| crystal | space group | system | theory | remark | ΔEf [eV] |
|---|---|---|---|---|---|
| CuSb₂AlTe₅ | P3m1, no. 156 | point defect V_Sb⁰ (site 1 of 2), 36-atom host supercell, chemical potentials taken from the elemental phases | PBE+D3(BJ) | - | 0.68 |
| WMoN₂ | P3m1, no. 156 | point defect V_W⁰ (site 1 of 2), 32-atom host supercell, chemical potentials taken from the elemental phases | LDA | - | 0.74 |
| Mo₂S₃Se | P3̄m1, no. 164 | point defect S_Se⁰, 36-atom host supercell, chemical potentials taken from the elemental phases | MACE-MPA-0+D3(BJ) (machine-learned potential) | - | -0.55 |
| phenacite-type Ge₃N₄ | - | point defect Cuᵢ⁰, supercell size: 28 atoms, chemical potential limit: Ge-rich | PBEsol | doubtful: it includes the strain energy of another functional's geometry | 3.28 |
| GaBP2 | R3m | neutral Cu interstitial, under +1% of biaxial strain in the (0001) plane ({111} on the underlying cubic axes), 28-atom cell, from the pure elements | LDA | doubtful: it includes the strain energy of another functional's geometry | 2.22 |
| WSiC₂ | P3m1, no. 156 | point defect Si_C⁰ (next to 3 Si and 1 W), 32-atom host supercell, chemical potentials taken from the elemental phases | PBEsol | - | 1.90 |
| ilmenite-type MgGeO₃ | R3̄, no. 148 | point defect V_O⁰, 40-atom host supercell, chemical potentials taken from the elemental phases | PW91 | doubtful: it includes the strain energy of another functional's geometry | 4.69 |
| WMoS₂Te₂ | P6̄m2, no. 187 | point defect Te_W⁰, 24-atom host supercell, chemical potentials taken from the elemental phases | optB86b-vdW | doubtful: it includes the strain energy of another functional's geometry | 4.05 |